Computed values

amorphous In-Ga oxide (In:Ga = 3:1), O atom (bonded to 3 In and 1 Ga at 2.17 to 2.30 Å), defect-free, quenched sample 7 by r²SCAN with semicore states (remark: such values missed their lab check; a learned potential made the glass) => ¹⁷O C_Q 4.10 MHz
a-InZnO (In:Zn = 2:1), O atom (bonded to 3 In and 1 Zn; 3.92 Å from the defect) at interstitial H (charge -1; as H on metal; nearest metals In at 1.8 Å, In at 1.9 Å, Zn at 2.6 Å, In at 3.2 Å and Zn at 3.5 Å) by r2SCAN (remark: such values missed their lab check; a learned potential made the glass; usually not the lowest form at this charge) => ¹⁷O C_Q -2.54 MHz, EFG asymmetry parameter η 0.25
amorphous Ga-Zn oxide (Ga:Zn = 1:1), O atom (bonded to 3 Ga; 2.90 Å from the defect) at an O vacancy (charge +2; the missing O was bonded to 2 Ga and 1 Zn; nearest metals Zn at 2.0 Å, Ga at 2.2 Å, Ga at 2.9 Å, Zn at 3.3 Å and Ga at 3.5 Å) by r2SCAN (remark: such values missed their lab check; a learned potential made the glass) => ¹⁷O C_Q 6.26 MHz, EFG asymmetry parameter η 0.43
a-GaZnO (Ga:Zn = 2:1), O atom (bonded to 2 Ga and 1 Zn; 2.72 Å from the defect) at interstitial H (charge -1; as a hydroxyl; nearest metals Ga at 2.4 Å, Zn at 2.5 Å, Zn at 2.6 Å, Zn at 2.6 Å and Ga at 2.7 Å) by r2SCAN (remark: such values missed their lab check; a learned potential made the glass; metals trap two of the electrons; includes a lasting rearrangement of the glass) => ¹⁷O C_Q 3.79 MHz, EFG asymmetry parameter η 0.35
amorphous In-Ga oxide (In:Ga = 2:1), O atom (bonded to 3 In and 1 Ga at 1.90 to 2.56 Å), defect-free, quenched sample 3 by r²SCAN with semicore states (remark: such values missed their lab check; a learned potential made the glass) => ¹⁷O C_Q 3.08 MHz
amorphous InGaZnO_x (In/Ga/Zn molar ratio 1/2/1), O atom (bonded to 3 In; 3.22 Å from the defect) at an O vacancy holding one H (charge -1; as H on metal; the missing O was bonded to 2 In, 1 Ga and 1 Zn; nearest metals Zn at 1.9 Å, In at 2.3 Å, In at 2.3 Å, Ga at 2.5 Å and In at 3.4 Å) by r2SCAN (remark: such values missed their lab check; a learned potential made the glass; it may ionize in a larger cell; metals trap two of the electrons, and in HSE06 such forms are almost never as stable as charge +1) => ¹⁷O C_Q 4.36 MHz, EFG asymmetry parameter η 0.14
amorphous In-Ga-Zn oxide (In:Ga:Zn = 2:1:2), O atom (bonded to 2 In and 1 Zn at 1.98 to 2.14 Å), defect-free, quenched sample 6 by LAK on r²SCAN geometries (remark: such values missed their lab check; a learned potential made the glass) => ¹⁷O C_Q 4.44 MHz
amorphous InGaZnO_x (In/Ga/Zn molar ratio 3/1/1), O atom (bonded to 1 In, 1 Ga and 2 Zn; 2.59 Å from the defect) at interstitial H (charge +1; as a hydroxyl; nearest metals Zn at 2.2 Å, In at 2.4 Å, In at 2.6 Å, Ga at 2.6 Å and In at 2.9 Å) by r2SCAN (remark: such values missed their lab check; a learned potential made the glass) => ¹⁷O C_Q -1.77 MHz, EFG asymmetry parameter η 0.39